ωB97M-V//ωB97X-D3(BJ) gives the gas-phase dissociation AlF3(thf)⁺ (in loosely held pieces) → AlF3 + THF⁺ (thf: tetrahydrofuran) (remark: not checked against measurements) a fragmentation energy at 0 K of 0.30 eV.